First-principles data

| Formula | Case | Method | Harmonic wavenumber [cm-1] |
|---|---|---|---|
| c-In2O3 | N–Mo complex (N_O–Mo_In), charge +2, C1 symmetry, further mode above the host's phonon bands: the only one, largest on an O with 1 Mo, 3 In, 2 O and 1 N as neighbours | r2SCAN | 642 |